First-principles data

Crystal	Case	Theory	Remark	Result
fluorinated monoclinic ZrO2(-111), with 18.0 F per nm²	etch step HCl(g) → Cl (on 1 Zr) + H (on 1 O), with the surface's Zr-F, Zr-F and Zr-F formed, and F-Zr, Zr-F and Zr-F parted (HCl splitting its H-Cl bond, starting over Zr and O), 1.33 nm² cell	RPBE//r²SCAN+rVV10	not checked against measurements; a higher saddle may lie on the way; the saddle covers only a later part of the step; the surface is metastable, as it has a lower form	energy barrier from the adsorbed reactants to the transition state 1.39 eV; E(TS) − E(separated reactants) 1.68 eV; overall energy barrier (largest rise from any state to a later one) 1.72 eV
a parallel bilayer of CdCl2 on ZrSe2 in AbC AbC stacking	sites lettered from the bottom, anions in capitals, strained to a common lattice	HSE06 on r²SCAN+rVV10 geometries	not checked against measurements	theoretical band gap 1.22 eV